DFT results

a-InGaZnO4 at a low density of 5.24 g/cm³, Zn atom (neighbours O at 1.84, 1.90, 2.04 and 2.16 Å; nearest metal In at 3.00 Å; 3.02 Å from the defect) at interstitial H (charge +1; as a hydroxyl; nearest metals Zn at 2.5 Å, In at 2.7 Å, Zn at 3.0 Å, Zn at 3.1 Å and Ga at 3.4 Å) by HSE06 ΔSCF on r²SCAN geometries (remark: not checked against measurements; a learned potential made the glass; includes a lasting rearrangement of the glass; without the cell's charged background, about 0.2 eV higher per unit of positive charge) -> Zn 2p chemical shift in binding energy, referenced to the average of all Zn sites in the defect-free film -0.22 eV
amorphous In-Zn oxide (In:Zn = 1:2), Zn atom (neighbours O at 1.95, 1.97 and 1.98 Å; H at 1.65 Å; nearest metal In at 2.87 Å; 1.64 Å from the defect) at interstitial H (charge -1; as H on metal; nearest metals Zn at 1.6 Å, In at 2.2 Å, Zn at 2.4 Å, Zn at 3.1 Å and In at 3.3 Å) by LAK ΔSCF on r²SCAN geometries (remark: not checked against measurements; a learned potential made the glass; usually not the lowest form at this charge; without the cell's charged background, about 0.2 eV higher per unit of positive charge) -> Zn 2p chemical shift in binding energy, referenced to the average of all Zn sites in the defect-free film -0.40 eV
Ga-Zn-O in the amorphous phase (Ga:Zn at. ratio 1:5), Zn atom (neighbours O at 1.89, 1.94 and 2.07 Å; H at 1.66 Å; nearest metal Zn at 2.73 Å; 1.66 Å from the defect) at an O vacancy holding one H (charge +1; as H on metal; the missing O was bonded to 4 Zn; nearest metals Zn at 1.9 Å, Zn at 2.0 Å, Zn at 2.0 Å, Zn at 2.4 Å and Zn at 3.1 Å) by HSE06 ΔSCF on r²SCAN geometries (remark: not checked against measurements; a learned potential made the glass; without the cell's charged background, about 0.2 eV higher per unit of positive charge) -> Zn 2p chemical shift in binding energy, referenced to the average of all Zn sites in the defect-free film 0.37 eV
zinc-blende ZnS, Ag–vacancy complex (Ag_Zn–v_S), charge -1, atom: Zn with 3 S at 2.40 Å and 1 Ag at 2.66 Å, 2.0 Å from the defect by r²SCAN ΔSCF (remark: such values missed their lab check, which had only other elements) -> Zn 2p core-electron binding energy shift (ΔCEBE) relative to the pristine lattice -0.34 eV, Zn 2p BE shift due to initial-state effects, relative to the perfect lattice -0.22 eV, final-state relaxation contribution to the Zn 2p BE shift from the perfect-lattice value -0.12 eV
amorphous In-Ga-Zn oxide (In:Ga:Zn = 1:4:1), Zn atom (neighbours O at 1.96, 2.04, 2.04, 2.07 and 2.25 Å; nearest metal Ga at 3.03 Å; 3.2 Å from the defect) at an O vacancy (charge +2; the missing O was bonded to 1 In, 2 Ga and 1 Zn; nearest metals In at 2.4 Å, Ga at 2.5 Å, Zn at 2.7 Å, Ga at 2.8 Å and Zn at 3.2 Å) by r²SCAN ΔSCF (remark: not checked against measurements; a learned potential made the glass; includes a lasting rearrangement of the glass; without the cell's charged background, about 0.2 eV higher per unit of positive charge) -> Zn 2p chemical shift in binding energy, referenced to the average of all Zn sites in the defect-free film -0.22 eV
In-Zn-O in the amorphous phase (In:Zn at. ratio 1:5), Zn atom (neighbours O at 1.92, 1.94 and 2.14 Å; H at 1.62 Å; nearest metal Zn at 2.66 Å; 1.62 Å from the defect) at interstitial H (charge -1; as H on metal; nearest metals Zn at 1.6 Å, Zn at 1.9 Å, Zn at 2.1 Å, Zn at 3.0 Å and Zn at 3.1 Å) by HSE06 ΔSCF on r²SCAN geometries (remark: not checked against measurements; a learned potential made the glass; usually not the lowest form at this charge; without the cell's charged background, about 0.2 eV higher per unit of positive charge) -> Zn 2p chemical shift in binding energy, referenced to the average of all Zn sites in the defect-free film 0.20 eV
amorphous oxide with a metal composition of In:Ga:Zn = 1:3:6, Zn atom (neighbours O at 1.90, 1.92, 2.00 and 2.13 Å; nearest metal Zn at 2.78 Å; 2.34 Å from the defect) at an O vacancy (charge +2; the missing O was bonded to 1 Ga and 2 Zn; nearest metals Zn at 2.3 Å, Zn at 2.4 Å, Ga at 2.5 Å, Zn at 2.9 Å and Ga at 3.0 Å) by HSE06 ΔSCF on r²SCAN geometries (remark: not checked against measurements; a learned potential made the glass; without the cell's charged background, about 0.2 eV higher per unit of positive charge) -> Zn 2p chemical shift in binding energy, referenced to the average of all Zn sites in the defect-free film 0.75 eV
amorphous oxide with a metal composition of In:Ga:Zn = 3:1:2, Zn atom (neighbours O at 1.95, 1.97 and 2.00 Å; H at 1.64 Å; nearest metal Zn at 3.12 Å; 1.64 Å from the defect) at two interstitial H from a split H2 (charge 0; as one H on metal and a hydroxyl; the metals nearest to either H are Zn at 1.6 Å, Zn at 1.9 Å, Ga at 2.3 Å, Zn at 2.5 Å and In at 2.7 Å) by r²SCAN ΔSCF (remark: not checked against measurements; a learned potential made the glass; includes a lasting rearrangement of the glass) -> Zn 2p chemical shift in binding energy, referenced to the average of all Zn sites in the defect-free film 0.11 eV
amorphous Ga-Zn oxide (Ga:Zn = 1:2), Zn atom (neighbours O at 1.90, 1.94 and 2.09 Å; H at 1.68 Å; nearest metal Zn at 3.04 Å; 1.68 Å from the defect) at an O vacancy holding one H (charge +1; as H on metal; the missing O was bonded to 1 Ga and 3 Zn; nearest metals Zn at 1.7 Å, Zn at 2.3 Å, Zn at 2.5 Å, Zn at 2.6 Å and Ga at 3.3 Å) by HSE06 ΔSCF on r²SCAN geometries (remark: not checked against measurements; a learned potential made the glass; includes a lasting rearrangement of the glass; without the cell's charged background, about 0.2 eV higher per unit of positive charge) -> Zn 2p chemical shift in binding energy, referenced to the average of all Zn sites in the defect-free film -0.04 eV
amorphous oxide with a metal composition of In:Ga:Zn = 5:1:6, nearest metal to an H on metal at interstitial H (charge -1) by r²SCAN ΔSCF (remark: not checked against measurements; a learned potential made the glass; without the cell's charged background, about 0.2 eV higher per unit of positive charge; some sites include a lasting rearrangement of the glass; most sites probably have a lower form) -> Zn 2p core-level shift (CLS) from the mean Zn 2p binding energy of the defect-free film, averaged over the 14 sites with 3 O and 1 H nearest neighbours 0.14 eV, Zn 2p core-level shift (CLS) from the mean Zn 2p binding energy of the defect-free film, averaged over the 4 sites with 4 O and 1 H nearest neighbours 0.04 eV
amorphous Ga-Zn oxide (Ga:Zn = 1:1), Zn atom (with a share of the trapped electrons; neighbours O at 1.92, 2.06 and 2.10 Å; nearest metal Zn at 2.40 Å; 2.42 Å from the defect) at an O vacancy holding one H (charge -1; as H on metal; the missing O was bonded to 2 Ga and 2 Zn; nearest metals Ga at 1.7 Å, Zn at 2.1 Å, Ga at 2.3 Å, Zn at 2.4 Å and Zn at 2.8 Å) by LAK ΔSCF on r²SCAN geometries (remark: not checked against measurements; a learned potential made the glass; it may ionize in a larger cell; metals trap two of the electrons; without the cell's charged background, about 0.2 eV higher per unit of positive charge) -> Zn 2p chemical shift in binding energy, referenced to the average of all Zn sites in the defect-free film -0.70 eV
In-Zn-O in the amorphous phase (In:Zn at. ratio 1:3), metal atom (of those within 4 Å) whose 1s level changes most at interstitial H (charge +1) by LAK ΔSCF on r²SCAN geometries (remark: not checked against measurements; a learned potential made the glass; without the cell's charged background, about 0.2 eV higher per unit of positive charge; some sites include a lasting rearrangement of the glass) -> Zn 2p BE shift vs. the defect-free film's Zn mean (lowest of 25 Zn sites) -0.37 eV, XPS binding-energy shift of Zn 2p from the zinc average in the defect-free film (highest value among 25 sites where the probed atom is Zn) 0.97 eV, mean shift in Zn 2p core-electron binding energy (ΔCEBE) across the 5 sites whose first coordination shell is 3 O, measured from the Zn average in the defect-free film 0.58 eV, mean shift in Zn 2p core-electron binding energy (ΔCEBE) across the 20 sites whose first coordination shell is 4 O, measured from the Zn average in the defect-free film 0.15 eV
amorphous oxide with a metal composition of In:Ga:Zn = 4:1:1, Zn atom (neighbours O at 1.88, 2.00 and 2.06 Å; H at 1.62 Å; nearest metal In at 3.02 Å; 1.62 Å from the defect) at an O vacancy holding one H (charge -1; as H on metal; the missing O was bonded to 3 In and 1 Zn; nearest metals In at 1.9 Å, Zn at 2.2 Å, In at 2.3 Å, In at 2.5 Å and Ga at 3.2 Å) by HSE06 ΔSCF on r²SCAN geometries (remark: not checked against measurements; a learned potential made the glass; it may ionize in a larger cell; metals trap two of the electrons, and in HSE06 such forms are almost never as stable as charge +1; without the cell's charged background, about 0.2 eV higher per unit of positive charge) -> Zn 2p chemical shift in binding energy, referenced to the average of all Zn sites in the defect-free film -0.40 eV
amorphous Ga-Zn oxide (Ga:Zn = 2:1), Zn atom (neighbours O at 1.92, 2.12, 2.23 and 2.32 Å; H at 1.66 Å; nearest metal Ga at 2.90 Å; 1.66 Å from the defect) at interstitial H (charge -1; as H on metal; nearest metals Zn at 1.7 Å, Ga at 1.7 Å, Ga at 3.2 Å, Ga at 3.3 Å and Ga at 3.4 Å) by r²SCAN ΔSCF (remark: not checked against measurements; a learned potential made the glass; usually not the lowest form at this charge; includes a lasting rearrangement of the glass; without the cell's charged background, about 0.2 eV higher per unit of positive charge) -> Zn 2p chemical shift in binding energy, referenced to the average of all Zn sites in the defect-free film 0.44 eV
non-crystalline SiO2 layer over a non-crystalline InGaZnO4 underlayer, Zn atom (bonded to 4 O at 1.95 to 2.19 Å and 1 Cl at 2.38 Å; bonded to the added Cl; 2.2 Å into the amorphous InGaZnO4 from the interface) at an O vacancy with added Cl (charge +1; 3.3 Å into the amorphous InGaZnO4 from the interface) in a stack by r²SCAN ΔSCF on HSE06 geometries (remark: atoms' shifts narrowly missed their lab check; one small model of the interface; includes a wider rearrangement of the stack) -> Zn 2p chemical shift from the average binding energy in the bulk-like region of the amorphous InGaZnO4 in the absence of the defect 0.67 eV
amorphous oxide with a metal composition of In:Ga:Zn = 1:1:2, Zn atom (neighbours O at 1.92, 1.94 and 2.07 Å; H at 1.62 Å; nearest metal Zn at 2.73 Å; 1.62 Å from the defect) at an O vacancy holding one H (charge -1; as H on metal; the missing O was bonded to 1 In, 1 Ga and 2 Zn; nearest metals In at 2.0 Å, Zn at 2.0 Å, Zn at 2.1 Å, Ga at 2.2 Å and Zn at 3.4 Å) by LAK ΔSCF on r²SCAN geometries (remark: not checked against measurements; a learned potential made the glass; metals trap two of the electrons, and in HSE06 such forms are almost never as stable as charge +1; without the cell's charged background, about 0.2 eV higher per unit of positive charge) -> Zn 2p chemical shift in binding energy, referenced to the average of all Zn sites in the defect-free film 0.17 eV